According to DFT-PBEsol, hexagonal silicon nitride (Si3N4) (P63/m, #176) (β-Si3N4 structure, uniaxial compression along [10-10], all other stress components relaxed) (remark: not checked against measurements) has an ideal compressive strength (first peak of the true stress) of 25.4 GPa and an engineering compressive strain at the peak stress of 11 %.
According to DFT-PBEsol, cubic aluminum (Al) (Fm-3m, #225) ([110] compression with full transverse and shear relaxation) (remark: not checked against measurements; in r2SCAN an instability sets in before the peak; the crystal gives way abruptly) has an ideal compressive strength (first peak of the true stress) of 118.5 GPa and an engineering compressive strain at the peak stress of 25.5 %.
At the DFT-r2SCAN level, cubic nickel monoaluminide (NiAl) (Pm-3m, #221) ([110] compression with full transverse and shear relaxation) (remark: not checked against measurements) shows an ideal compressive strength (first peak of the true stress) of 17.0 GPa, an engineering compressive strain at the peak stress of 12 % and a ratio of the ideal strength to the Young's modulus of 0.076.
According to DFT-PBEsol, cubic cobalt disilicide (CoSi2) (Fm-3m, #225) (fluorite, under uniaxial compressive stress in the [110] direction) (remark: not checked against measurements; in r2SCAN an instability sets in before the peak) has an ideal compressive strength (first peak of the true stress) of 19.7 GPa and an engineering compressive strain at the peak stress of 19 %.
According to DFT-r2SCAN, cubic tungsten (W) (Im-3m, #229) ([100] compression with full transverse and shear relaxation) (remark: not checked against measurements) has an ideal compressive strength (first peak of the true stress) of 51.6 GPa, an engineering compressive strain at the peak stress of 10.9 % and a ratio of the ideal strength to the Young's modulus of 0.112.
At the RPBE level, HfO2 (P21/c) (baddeleyite structure, axes a < b < c, β = 100°, in compression along [010], other stresses relaxed) (remark: not checked against measurements; in r2SCAN an instability sets in before the peak; the crystal gives way abruptly) shows an ideal compressive strength (first peak of the true stress) of 17.1 GPa and an engineering compressive strain at the peak stress of 7 %.
At the RPBE level, Ge (Fd-3m) (in compression along [110], other stresses relaxed) (remark: not checked against measurements) shows an ideal compressive strength (first peak of the true stress) of 16.7 GPa and an engineering compressive strain at the peak stress of 14 %.
According to DFT-r2SCAN, trigonal silicon dioxide (SiO2) (P3121, #152) (α-quartz, uniaxial compression along [2-1-10], all other stress components relaxed) (remark: not checked against measurements) has an ideal compressive strength (first peak of the true stress) of 14.2 GPa, an engineering compressive strain at the peak stress of 18 % and a ratio of the ideal strength to the Young's modulus of 0.188.